First-principles data

Task: estimate the r²SCAN result for a complex of a H interstitial defect and substitutional In (H_i–In_Si) in diamond cubic silicon (Fd-3m) (charge 0, C1 but nearly Cs symmetry, local vibrational mode: the 2nd highest of 2) (remark: less sure, as it changed much in a smaller cell).
Answer: share of the mode's kinetic energy (on the defect's H) 0.83, share of the mode's kinetic energy (on a Si 1.49 Å from the defect's H) 0.12 and angle of the motion from a ⟨110⟩ direction (for the defect's H) 25 degrees

Task: estimate the r²SCAN result for a complex of F replacing O and C replacing Si (F_O–C_Si) in α-quartz silicon dioxide (charge +1, C1 symmetry, local vibrational mode: the highest of 4).
Answer: share of the mode's kinetic energy (on the defect's C) 0.67, share of the mode's kinetic energy (on an O 1.27 Å from the defect's C) 0.21, share of the mode's kinetic energy (on an O 1.28 Å from the defect's C) 0.06 and angle of the motion from the c axis (for the defect's C) 48 degrees

Task: estimate the r²SCAN result for a complex of a H interstitial defect and Cd replacing Ga (H_i–Cd_Ga) in wurtzite gallium(III) nitride (P63mc) (charge 0, Cs symmetry, local vibrational mode: the 3rd highest of 4, a bend or wag of H across its bond to N).
Answer: share of the mode's kinetic energy (on the defect's H) 0.96 and angle of the motion from the c axis (for the defect's H) 86 degrees

Task: estimate the r²SCAN result for a complex of Hf replacing Si and C replacing Si (Hf_Si–C_Si) in β-silicon nitride (P63/m) (charge +1, C1 symmetry, local vibrational mode: the 2nd highest of 3).
Answer: share of the mode's kinetic energy (on the defect's C) 0.62, share of the mode's kinetic energy (on an N 1.38 Å from the defect's C) 0.15, share of the mode's kinetic energy (on an N 1.39 Å from the defect's C) 0.11, share of the mode's kinetic energy (on an N 1.35 Å from the defect's C) 0.02 and angle of the motion from the c axis (for the defect's C) 64 degrees

Task: estimate the r²SCAN result for a complex of Sn replacing Hf and C replacing O (Sn_Hf–C_O) in monoclinic hafnia (charge +4, at a 3-fold site of O, C1 symmetry, local vibrational mode: the 2nd highest of 3).
Answer: share of the mode's kinetic energy (on the defect's C) 0.71, share of the mode's kinetic energy (on an O 1.30 Å from the defect's C, the higher in share of 2 such) 0.15 and share of the mode's kinetic energy (on an O 1.30 Å from the defect's C, the lower in share of 2 such) 0.12

Q: What does r²SCAN give for a complex of Si replacing Al and C replacing O (Si_Al–C_O) in alpha-aluminum oxide (R-3c) (charge -3, C1 symmetry, local vibrational mode: the 2nd highest of 2)?
A: The share of the mode's kinetic energy (on the defect's C) is 0.74, the share of the mode's kinetic energy (on an Al 1.87 Å from the defect's C) is 0.08, the share of the mode's kinetic energy (on an Al 1.89 Å from the defect's C) is 0.03, the share of the mode's kinetic energy (on the defect's Si) is 0.03 and the angle of the motion from the c axis (for the defect's C) is 61 degrees.

Q: What does r²SCAN give for a complex of a H interstitial defect and a C monovacancy (H_i–V_C) in 4H-silicon carbide (P63mc) (4H polytype, charge -1, C1 symmetry, local vibrational mode: the 2nd highest of 2, a bend or wag of H across its bonds to Si and Si)?
A: The share of the mode's kinetic energy (on the defect's H) is 0.85 and the angle of the motion from the c axis (for the defect's H) is 48 degrees.

Task: estimate the r²SCAN result for a complex of Si replacing Ga and Si replacing Ga (Si_Ga–Si_Ga) in IGZO (InGaZnO4) (P2/m) (Ga and Zn ordered in rows, charge +2, Ci but nearly C2h symmetry, local vibrational mode: the 4th highest of 8).
Answer: share of the mode's kinetic energy (on the other of the defect's two Si) 0.20, share of the mode's kinetic energy (on one of the defect's two Si) 0.19, share of the mode's kinetic energy (on an O 1.66 Å from the defect's Si, the highest in share of 6 such) 0.10, share of the mode's kinetic energy (on an O 1.66 Å from the defect's Si, the 2nd highest in share of 6 such) 0.10, share of the mode's kinetic energy (on an O 1.66 Å from the defect's Si, the 3rd highest in share of 6 such) 0.09 and share of the mode's kinetic energy (on an O 1.66 Å from the defect's Si, the 4th highest in share of 6 such) 0.09

Q: What does r²SCAN give for a complex of a H interstitial defect and Na replacing Zn (H_i–Na_Zn) in B4 zinc(II) oxide (charge 0, Cs symmetry, local vibrational mode: the 3rd highest of 4, a bend or wag of H across its bond to O)?
A: The share of the mode's kinetic energy (on the defect's H) is 0.94 and the angle of the motion from the c axis (for the defect's H) is 89 degrees.